Simulation summary

With HSE06, we obtain for Nb on Si's site in beta-Si3N4 (space group P63/m) (charge 0, spin 1/2, about Cs symmetry, nucleus: Si with 4 N at 1.70 to 1.73 Å, 3.2 Å from the atom with the most spin) (remark: the isotropic part lacks core polarization) a ²⁹Si a_iso of -29.1 MHz and a ²⁹Si anisotropic HFCC A_aniso (A∥ = A_iso + 2A_aniso) of -2.05 MHz.
Calculations on a Sb atom (in I2Sb; bonded to 2 I, and to O of the surface) of the adsorbed product of the step O-H* + SbI3 → O-SbI2* + HI on α-cristobalite SiO2 (101) with silanol number αOH = 4.9 nm⁻² (single silanols) (surface concentration Γ = 0.61 nm⁻²) with r2SCAN on r2SCAN+rVV10 geometries (remark: the product may have lower forms) yield a Q_Bader of Sb (ground state) of 1.49 e.
Calculations on Pt on S's site in free-standing monolayer 1T-HfS2 with dielectric-dependent range-separated hybrid r2SCAN yield a thermodynamically stable charge state with the Fermi level at mid-gap of 0.00 e, a largest stable q (signed) of 2 e and a most negative stable charge state of 0.00 e.
With rev-vdW-DF2 with HSE06 band edges, we obtain for the Mn_i defect in zinc-blende cadmium sulfide (using elemental reference phases for the atomic chemical potentials) (remark: a lower state may be missing; not checked against measurements) a defect formation energy at mid-gap of 0.20 eV and an equilibrium charge state for a mid-gap Fermi level of 2 e.
Calculations on a near-interfacial H_i defect in the a-HfO2/single-layer WSe2 heterostructure (within amorphous HfO2, 5.3 Å off interface 1, attached to 1 O in charge state q = +1, to 3 Hf in charge state q = -1) with r2SCAN+rVV10 (remark: one site in one model; its depth differs with its charge; the same calculation in HSE06 missed its lab check) yield an effective correlation energy U_eff at charge state 0 of -3.06 eV.
With DD-RSH-CAM, we obtain for the K_Hf defect in monoclinic hafnium oxide (space group P21/c, monoclinic) a (0/+) donor level above the valence band of 1.70 eV.
Calculations on the etch step (*O)2(*SiCl)SiCl + Cl(g) → (*O)2SiCl2 + *SiCl• (Cl• breaking the Si-Si dimer bond; O inserted in two of its back bonds) on Si(100)-(2×1) passivated with one Cl per dimer atom (two per dimer) (1.18 nm² supercell) with transition-state theory on HSE06-D3(BJ)//r2SCAN+rVV10 (remark: this method missed its lab check on barriers; a lower path may exist; its electronic state is in doubt; semilocal DFT tends to lower or remove radicals' barriers) yield a log10 k_ads→TS (s⁻¹) at 25 °C, adsorbed state as reactant of 3.7 and a log10 k_ads→TS (s⁻¹) at 250 °C, adsorbed state as reactant of 7.5.
Calculations on the etch step *AlF + *O + HF(g) + HF(g) → *AlF-F + *O-H + HF(g), where F is shared with Al (HF splitting its H-F bond over AlF and O, with a second HF as the proton's relay) on alpha-Al2O3(1-102) bearing 8.2 terminal F/nm² and 8.2 bridging F/nm² after fluorination (at a site with one Al that starts bonded to O at 1.83, O at 1.85, O at 1.88, O at 1.94, O at 2.00 and F at 1.93 Å, 1.22 nm² cell) with r2SCAN+rVV10 (remark: the saddle covers only a later part of the step; the surface is metastable, as it has a lower form; so low a frequency is only rough) yield a lower bound for the imaginary wavenumber at the transition state of 70 cm⁻¹.
With r2SCAN, we obtain for an O atom (neighbours Ga at 1.85 Å (which has 4 O), Ga at 1.86 Å (4 O), Zn at 1.95 Å (4 O); 3.64 Å from the defect) at an O vacancy holding two H (charge 0; as two H on metals; the missing O was bonded to 1 Ga and 3 Zn; nearest metals Ga at 1.6 Å, Zn at 2.1 Å, Zn at 2.2 Å, Zn at 2.7 Å and Zn at 3.4 Å) in amorphous In-Ga-Zn oxide (In:Ga:Zn = 1:3:6) (remark: such values missed their lab check; a learned potential made the glass) a C_Q (e²qQ/h) of ¹⁷O of 5.93 MHz and a quadrupolar asymmetry parameter ηQ of 0.23.
Calculations on Si on Al's site next to Y on Al's site in wurtzite AlN (space group P63mc) (charge 0, spin 1/2, about C1 symmetry) with DD-PBE0 on HSE06 geometries yield a combined contribution of all aluminum atoms to the net spin magnetisation of 0.23 electrons, a combined contribution of all nitrogen atoms to the net spin magnetisation of 0.35 electrons, a combined contribution of all silicon atoms to the net spin magnetisation of 0.24 electrons and a combined contribution of all yttrium atoms to the net spin magnetisation of 0.19 electrons.
Calculations on MgZnO2 (Pmc21) with 6.25% of the Zn sites occupied by W (1.3×10²¹ cm⁻³) (ordered alloy, periodic array of neutral dopants, at the undoped r2SCAN lattice, site symmetry 1, no spin-orbit coupling) with TASK on r2SCAN geometries (remark: not checked against measurements; another form is close in energy, and other methods may prefer it) yield an average position of the lowest majority-spin W d state in the conduction band above E_VBM of 3.96 eV, a bottom of the lowest-lying majority-spin tungsten d band in the conduction band above the valence-band edge of 3.95 eV, a top of the lowest majority-spin W d level in the conduction band above the valence band edge of 3.97 eV, a filling fraction of the lowest majority-spin W d level resonant with the conduction band of 0.0 % and a W-projected weight of the lowest spin-majority W d state in the conduction band of 75 %.
Calculations on an O atom (neighbours Ga at 1.78 Å (which has 4 O), Zn at 1.98 Å (4 O), In at 2.08 Å (6 O); 3.25 Å from the defect) at an O vacancy with one H 3.4 Å away (charge -1; as H on metal; the missing O was bonded to 2 Ga and 2 Zn; the metals nearest to the vacant site are Zn at 1.3 Å, Zn at 1.6 Å, Ga at 2.3 Å, In at 2.8 Å and Ga at 3.2 Å) in InGaZnO4 quenched into the amorphous state at 3 K ps⁻¹ with LAK on r2SCAN geometries (remark: such values missed their lab check; a learned potential made the glass; it may ionize in a larger cell; metals trap two of the electrons, and in HSE06 such forms are almost never as stable as charge +1) yield a C_Q (e²qQ/h) of ¹⁷O of 4.42 MHz and a quadrupolar asymmetry parameter ηQ of 0.51.
With TASK, we obtain for a regular Si-Si bond with added 2 Cl near the interface of SiO2 on Si(001) (model 2) (1.9 Å into the Si from interface 1) (remark: one site in one model; one charge is only metastable; the defect moves or rebonds away from this site; its depth differs with its charge; the same calculation in HSE06 missed its lab check) a Fermi energy relative to the Si VBM at which charge states 0 and -2 are equally stable of 1.13 eV and a Fermi energy relative to the Si VBM at which charge states -1 and -2 are equally stable of 1.32 eV.
Calculations on interstitial F in a stack of amorphous HfO2 between TiN(001) electrodes (2.2 Å inside the electrode from interface 1, 8.6×10¹³ per cm²) with PBEsol (remark: one site in one model; the defect moves or rebonds away from this site; only metastable here; not checked against measurements) yield a ΔEf at the gate-electrode Fermi level, F2 molecules as reference of 1.50 eV.
Calculations on an ordered monolayer of the carboxylic acid C7H5F9O2 (R-COOH → RCOO* + ½ H2, R = 1H,1H,2H,2H-perfluorohexyl) on bare RuAl(110) (2.28 molecules per nm², 2 per cell) with rev-vdW-DF2 (remark: this kind of calculation missed its lab check; r2SCAN+rVV10's magnetism here may be an artefact; such tilts were far too large) yield a mean chain tilt from the substrate normal of 64.5 deg.
Calculations on the elementary step CH3N(CH)CHC(CH2)O* → CH3NCHC(CH2)O* + CH* over (Ni,Si)-terminated NiSi(010) indexed with b < a < c with rev-vdW-DF2 (remark: this method missed its lab check) yield an intrinsic activation energy of the surface step, from the adsorbed reactant of 1.17 eV.
With DD-r2SCAN, we obtain for Te on O's site in bixbyite In2O3 (space group Ia-3) (net spin 0 μB at charge +4 and 1 μB at charge +3) (remark: it has rearranged away from the named sites; one charge is never the lowest (negative U); from an extrapolated curve; such values missed their lab check) a reorganization energy in charge state +3, from the optimized geometry of charge state +4 of 1.19 eV and a Huang–Rhys factor in charge state +3, starting from the geometry of charge state +4 of 47.
With transition-state theory on r2SCAN+rVV10, we obtain for the reaction Si-N + H2 → Si-H + H-N of one molecule with one Si-N bond in amorphous Hf2Si2O5N2 (at one 1.78 Å bond picked for a low product, with the attacked Si bonded to 3 O and 1 N, and the leaving N to 3 Si at angles of 116° and 120° to the bond) (remark: not checked against measurements; a learned potential made the glass; may be several orders of magnitude too high; the search is unsure in glasses with a metal; no tunnelling or back reaction) a log10(k/s⁻¹) at 25 °C, with the molecule already next to the bond of -7.1 and a log10 of the reaction rate per bond in s⁻¹ at 25 °C, in equilibrium with the gas at 1 bar of -20.2.
With transition-state theory with Eckart tunneling on CCSD(T)//ωB97X-D3(BJ), we obtain for the protonolysis reaction Ta(NH2)2F3(g) + NH3(g) → Ta(NH2)3F2(g) + HF(g) (remark: the same calculation in ωB97M-V missed its lab check on rates; its basis overbinds saddles with such heavy atoms, so the barrier is probably too low) a log10 rate constant (cm3 molecule-1 s-1, 100 °C, high-P limit) of -22.6, a log10 rate constant (cm3 molecule-1 s-1, 200 °C, high-P limit) of -20.7, a log10 rate constant (cm3 molecule-1 s-1, 300 °C, high-P limit) of -19.5 and a log10 rate constant (cm3 molecule-1 s-1, 400 °C, high-P limit) of -18.6.
Calculations on In substituted at the Pd position in non-crystalline Pd80Si20 (mean of the per-site values) with r2SCAN (remark: not checked against measurements; a learned potential made the glass; only 2 sites gave a value; sites were chosen for an easy hop of the host's atom) yield a solute–vacancy binding energy for an adjacent Pd vacancy (positive = attraction) of 0.19 eV.
Calculations on the reaction Ir(acac)3* → Ir(CH3C(O)CC(CH3)O)(acac)2* + H* on Ir(111) precovered with 11.2 Al per nm² (1.61 nm² cell, acac: acetylacetonate) with RPBE//rev-vdW-DF2 (remark: the surface itself rearranges; the layer rearranges into a higher form than its reference, and a lower one may exist; the search may have missed a lower arrangement of the layer; the reactant is unbound in this method, so this means little) yield an intrinsic activation energy of the surface step, from the adsorbed reactant of 1.42 eV.
With r2SCAN with semicore states, we obtain for an O atom (bonded to 3 Ga at 1.85 to 2.08 Å) in amorphous Ga-Zn-O with Ga:Zn = 5:1 (pristine, quenched model 4) (remark: such values missed their lab check; a learned potential made the glass; the sign means little, as η is near 1) a C_Q (e²qQ/h) of ¹⁷O of 4.44 MHz.
Calculations on the reaction Ti(Cp)* → Ti* + (Cp)* on Si/Ti-terminated Ti5Si3(0001) with rev-vdW-DF2 (remark: this method puts whole depositions too far uphill; the program warned about an electronic state) yield a reaction energy relative to isolated adsorbed species, without coadsorbate interactions of 0.49 eV.
With transition-state theory on ωB97M-V//r2SCAN+rVV10, we obtain for the ligand transfer O* + CF4 → O-CF3* + F*, which hands F to a top Sn atom (originally bonded to 5 O) on clean SnO2(110) (rutile) (1.29 nm² supercell) (remark: not checked against measurements; sensitive to the slab's thickness) a log10 r (r in s⁻¹ per free site) from the gas phase at 1 Torr, 150 °C of -16.4, a log10 r (r in s⁻¹ per free site) from the gas phase at 1 Torr, 250 °C of -12.8, a log10 r (r in s⁻¹ per free site) from the gas phase at 1 Torr, 350 °C of -10.3, a log10 k_ads→TS (s⁻¹) at 150 °C, adsorbed state as reactant of -11.3, a log10 k_ads→TS (s⁻¹) at 250 °C, adsorbed state as reactant of -6.8 and a log10 k_ads→TS (s⁻¹) at 350 °C, adsorbed state as reactant of -3.7.
With rev-vdW-DF2, we obtain for NH2 adsorbed on bare Ag(111) (coverage 0.87 per nm², intact) a shortest adsorbate–surface N–Ag distance of 2.22 Å.
With transition-state theory on r2SCAN+rVV10, we obtain for the reaction Si-O + HCl → Si-Cl + H-O of one molecule with one Si-O bond in borosilicate glass (Si30B8O72 model, Si:B = 15:4) (for one representative 1.62 Å Si–O bond, attacked Si coordinated by 4 O, leaving O by 2 Si, Si–O–Si angle 130°) (remark: not checked against measurements; the glass is a bond-switching model; the highest of 2 saddles; rough, as the saddle's unstable mode wasn't resolved; no tunnelling or back reaction) a log10 of the pre-exponential factor in s⁻¹ at 25 °C, including the zero-point contribution of 10.9, a log10(k/s⁻¹) at 400 °C, with the molecule already next to the bond of 4.7, a log10 of the reaction rate per bond in s⁻¹ at 400 °C, in equilibrium with the gas at 1 bar of -7.5, a log10 of the pre-exponential factor in s⁻¹ at 400 °C, including the zero-point contribution of 11.4, a log10(k/s⁻¹) at 900 °C, with the molecule already next to the bond of 7.7 and a log10 of the reaction rate per bond in s⁻¹ at 900 °C, in equilibrium with the gas at 1 bar of -2.2.
Calculations on the F_N-Fe_Ga associate in α-gallium nitride (Cs-symmetric defect, net charge +1) with HSE06 at r2SCAN's lattice yield a mean F–Ga distance (defect F to 3 Ga neighbours) of 2.102 Å.
With CCSD(T)//ωB97X-D3(BJ), we obtain for the gas-phase dissociative electron attachment e⁻ + TeMe(OSiMe3) → TeMe⁻ + OSiMe3 (remark: not checked against measurements) a 0 K thermochemical limit for the reaction of 1.20 eV.
With LAK on r2SCAN geometries, we obtain for an O atom (bonded to 4 Zn; to 5 Zn without the defect; 3.40 Å from the defect) at an O vacancy holding one H (charge +1; as H on metal; the missing O was bonded to 4 Zn; nearest metals Zn at 1.9 Å, Zn at 2.0 Å, Zn at 2.1 Å, Zn at 3.1 Å and Zn at 3.1 Å) in amorphous In-Zn-O with In:Zn = 1:5 (remark: such values missed their lab check; a learned potential made the glass; the sign means little, as η is near 1) a C_Q (e²qQ/h) of ¹⁷O of -2.65 MHz.
With B3LYP-D4/C-PCM, we obtain for the transition state in the aqueous cleavage of the Zr-N bond of ZrF3-NHZr(OH)3 (a cluster model of the oxidised surface of a nitride of Zr) by water (3 further explicit waters, in pure water, hydrolysis; at this point: Zr-N breaks) a zirconium–nitrogen separation along the bond to the leaving group of 3.480 Å.
Calculations on the Fe_In defect in cubic Al3 In1 P4 (space group P-43m, cubic) (alloy with an ordered atomic arrangement) with r2SCAN with HSE06 band edges (remark: this method missed its lab check on levels) yield a zero-phonon energy for hole capture at a centre of charge -1 of 1.40 eV, a reorganization energy for hole capture by the q = -1 defect of 0.11 eV and an emission bandwidth at room temperature for hole capture by a center of charge -1 of 0.17 eV.
Calculations on the gas-phase ligand exchange Ga(CH3)3 + SiF4 → Ga(CH3)2F + SiF3CH3 with PW6B95-D3(BJ)//ωB97X-D3(BJ) (remark: not checked against measurements) yield a ΔHr(T = 298 K) of -4.8 kJ mol⁻¹.